DFT results

When ErTiC₄ (#47) (on the lattice of ErHfC4) is calculated with DFT-PBEsol, the ⟨d_NN⟩ is 1.860 Å and the average nearest-neighbor distance at the 12-coordinate Ti site is 2.375 Å. When PtNiGe₂ (#31) (+3.6% shear strain between [010] and [001]) is calculated with DFT-PBEsol, the ⟨d_NN⟩ is 2.414 Å, the shortest Pt–X distance (X in the first shell) is 2.387 Å and the first-shell Pt bond distance (max.) is 2.919 Å. We ran DFT (r2SCAN) on famatinite (Cu₃SbS₄) (+3% biaxial strain in the (100) plane, other dimensions held) and found that its ⟨d_NN⟩ is 2.354 Å, its shortest S–X distance (X in the first shell) is 2.335 Å and its first-shell S bond distance (max.) is 2.477 Å. We ran DFT-PBE on ordered Ca₃Si₀.₅Ge₀.₅O (#44) (+2.4% uniaxial strain along [100], other dimensions held) and found that its ⟨d_NN⟩ is 2.532 Å, its shortest Ge–X distance (X in the first shell) is 3.080 Å and its first-shell Ge bond distance (max.) is 3.637 Å. When IrPt₂NiSi₄ (#6) (+1% biaxial strain in the (010) plane, other dimensions held) is calculated with DFT-PBEsol, the ⟨d_NN⟩ is 2.378 Å, the shortest Pt–X distance (X in the first shell) is 2.415 Å and the first-shell Pt bond distance (max.) is 2.929 Å. We ran DFT-PBEsol on BaPtAl (#187) (on the lattice of BaPtSb) and found that its ⟨d_NN⟩ is 2.940 Å and its average nearest-neighbor distance at the 3-coordinate Al site is 2.620 Å. We ran PBE+D3(BJ) on TiPtS₄ (#156) (on the lattice of SnPtS4) and found that its ⟨d_NN⟩ is 2.437 Å and its average nearest-neighbor distance at the 6-coordinate Ti site is 2.471 Å. When Cs₃Sb₂I₉ (#164) (+2.4% biaxial strain in the (0001) plane, other dimensions held) is calculated with DFT-PBE, the ⟨d_NN⟩ is 3.285 Å, the shortest I–X distance (X in the first shell) is 2.918 Å and the first-shell I bond distance (max.) is 3.214 Å. When ordered W₀.₅Mo₀.₅Si₂ (#3) (+4.5% uniaxial strain along [100], other dimensions held) is calculated with DFT-PBEsol, the ⟨d_NN⟩ is 2.566 Å, the shortest Si–X distance (X in the first shell) is 2.554 Å and the first-shell Si bond distance (max.) is 2.757 Å. We ran DFT-PBE on ordered Ga₀.₅Al₀.₅N (#156) (+1% biaxial strain in the (0001) plane, other dimensions held) and found that its ⟨d_NN⟩ is 1.934 Å, its shortest Ga–X distance (X in the first shell) is 1.966 Å and its first-shell Ga bond distance (max.) is 1.993 Å. When LaPbAlTiO₆ (#131) (-3% biaxial strain in the (001) plane, other dimensions held) is calculated with DFT (r2SCAN), the ⟨d_NN⟩ is 2.027 Å, the shortest Ti–X distance (X in the first shell) is 1.895 Å and the first-shell Ti bond distance (max.) is 1.947 Å. When SrPbSn₂Se₆ (#123) (on the lattice of BaPbSn2Se6) is calculated with DFT-PBEsol, the ⟨d_NN⟩ is 2.824 Å and the average nearest-neighbor distance at the 20-coordinate Sr site is 4.186 Å. We ran PBE+D3(BJ) on WZrS4 (P-6m2) (+3% biaxial strain in the (0001) plane, other dimensions held) and found that its ⟨d_NN⟩ is 2.513 Å, its shortest Zr–X distance (X in the first shell) is 2.549 Å and its first-shell Zr bond distance (max.) is 2.549 Å. We ran DFT-PBEsol on ordered Cd₀.₂₅Hg₀.₂₅Zn₀.₅Te (#82) (+2.25% uniaxial strain along [110], other dimensions held) and found that its ⟨d_NN⟩ is 2.692 Å, its shortest Zn–X distance (X in the first shell) is 2.647 Å and its first-shell Zn bond distance (max.) is 2.660 Å. When MnFeNi2 (Pmmm) (-3.6% uniaxial strain along [001], other dimensions held) is calculated with DFT-PBE, the ⟨d_NN⟩ is 2.499 Å, the shortest Ni–X distance (X in the first shell) is 2.494 Å and the first-shell Ni bond distance (max.) is 2.628 Å. When SnGeSiN₄ (#8) (+1% biaxial strain in the (001) plane, other dimensions held) is calculated with DFT-PBEsol, the ⟨d_NN⟩ is 1.915 Å, the shortest N–X distance (X in the first shell) is 1.782 Å and the first-shell N bond distance (max.) is 2.148 Å. When Ce4AuZnCu2 (Pmmm) (on the lattice of Ce4AuCdCu2) is calculated with DFT-PBE, the ⟨d_NN⟩ is 3.018 Å and the average nearest-neighbor distance at the 12-coordinate Zn site is 3.245 Å. When ZrVN2 (P4/mmm) (on the lattice of ZrNbN2) is calculated with DFT-PBEsol, the ⟨d_NN⟩ is 2.231 Å and the average nearest-neighbor distance at the 6-coordinate V site is 2.232 Å. When ordered K₀.₅Na₀.₅Co₂Se₂ (#12) (+1.5% biaxial strain in the (001) plane, other dimensions held) is calculated with DFT-PBE, the ⟨d_NN⟩ is 2.548 Å, the shortest Co–X distance (X in the first shell) is 2.341 Å and the first-shell Co bond distance (max.) is 2.366 Å. When AlIn3As4 (P-43m) (+3% shear strain between [110] and [001]) is calculated with DFT-PBE, the ⟨d_NN⟩ is 2.561 Å, the shortest Al–X distance (X in the first shell) is 2.497 Å and the first-shell Al bond distance (max.) is 2.526 Å. We ran DFT (LDA) on Al₂GaAs₃ (#119) (+3% biaxial strain in the (110) plane, other dimensions held) and found that its ⟨d_NN⟩ is 2.488 Å, its shortest Al–X distance (X in the first shell) is 2.486 Å and its first-shell Al bond distance (max.) is 2.490 Å. When MoSSe (#186) (+1.6% uniaxial strain along [1-100], other dimensions held) is calculated with PBE+D3(BJ), the ⟨d_NN⟩ is 2.446 Å, the shortest Mo–X distance (X in the first shell) is 2.406 Å and the first-shell Mo bond distance (max.) is 2.537 Å. When Cs₂AgInBr₆ (#225) (on the lattice of Cs2AgInCl6) is calculated with DFT-PBEsol, the ⟨d_NN⟩ is 2.807 Å and the average nearest-neighbor distance at the 2-coordinate Br site is 2.595 Å. When H₂MgO₂ (#12) (on the lattice of H2MnO2) is calculated with rVV10, the ⟨d_NN⟩ is 1.214 Å and the average nearest-neighbor distance at the 6-coordinate Mg site is 2.178 Å.